DFT results

| formula | symmetry | method | result | expt. |
|---|---|---|---|---|
| hexagonal InScO3 | P63/mmc, #194 | r2SCAN shifted to the HSE06 gap | refractive index n (λ → ∞) 1.99; electronic dielectric constant 3.95; RI at 589 nm 2.03; static electronic birefringence 0.045; refractive-index anisotropy at 589 nm 0.041; Abbe coefficient 31 | - |
| tetragonal ordered InSb0.5As0.5 | P-4m2, #115 | r2SCAN+rVV10 | average Bader volume of In 25.5 Å3; average Bader volume of Sb 40.3 Å3; average Bader volume of As 34.0 Å3 | - |
| alpha-KNO3 | Pnma, #62 | DFT (r2SCAN) | distance to the convex hull 0.0 meV atom⁻¹; crystal binding energy relative to isolated atoms 3.89 eV/atom; mass per unit volume 2.16 g cm⁻³ | cohesive energy = 1804.1 kJ/mol (enthalpy of atomisation at 298.15 K), density = 2.11 g/cm³ (orthorhombic, 298 K) |
| tetragonal Ni2ErSi2 | I4/mmm, #139 | DFT (r2SCAN) | second-order elastic constant C11 255 GPa; second-order elastic constant C12 77.9 GPa; second-order elastic constant C13 112 GPa; second-order elastic constant C33 248 GPa; second-order elastic constant C44 90.8 GPa; second-order elastic constant C66 60.1 GPa | - |
| monoclinic TeF4 | C2/c, #15 | r2SCAN+rVV10 shifted to the HSE06 gap | refractive index for 589 nm light polarised parallel to the b-axis 1.53; index of refraction at 589 nm approximately perpendicular to the bc-plane 1.62; refractive index at 589 nm at 3° to the c axis 1.68 | - |
| WFe3Al2 | P4/mmm | DFT (r2SCAN) | largest on-site spin moment (sphere-integrated) 2.20 μB | - |
| trigonal NiAg2O3 | P-3m1, #164 | r2SCAN+U | unscreened free-carrier plasma energy ħω_p 3.94 eV; smallest principal Drude plasma energy ħω_p 3.85 eV; lowest-energy plasmon 2.50 eV; width Δ(ħω) of the transparency band above the plasmon 0.00 eV; plasmonic quality factor −ε_1/ε_2 at 633 nm 2.2; absorptance averaged over the solar spectrum in the opaque limit 37 % | - |
| monoclinic C12H16N4NiO4S | C2/c, #15 | r2SCAN+rVV10 | site-averaged Ni spin moment (incl. induced contributions) 2 μB | - |
| orthorhombic Cu2SrGeSe4 | Ama2, #40 | DFT (r2SCAN) | distance between the nearest germanium and selenium atoms 2.38 Å; distance between the nearest copper and selenium atoms 2.41 Å; distance between the nearest strontium and selenium atoms 3.19 Å | - |
| CaPdAl2 | Pnma | DFT (r2SCAN) | per-atom electron population of the occupied Pd(4d) states 9.4; barycentre of the filled part of the Pd 4d band referenced to the Fermi energy -4.03 eV; per-atom electron population of the occupied Al(3p) states 2.5; barycentre of the filled part of the Al 3p band referenced to the Fermi energy -2.76 eV | - |
| orthorhombic PtPdMg4La2 | Amm2, #38 | DFT (r2SCAN) | unscreened free-carrier plasma energy ħω_p 3.21 eV; smallest principal Drude plasma energy ħω_p 2.17 eV; lowest-energy plasmon 11.05 eV; plasmonic quality factor −ε_1/ε_2 at 633 nm 0.32; absorptance averaged over the solar spectrum in the opaque limit 39 %; visible light transmission (VLT) through a 10 nm film 25 % | - |
| rhombohedral In4LaSr2Ba | R-3m, #166 | DFT (r2SCAN) | average interband ε₂ between 800 and 2500 nm 24 | - |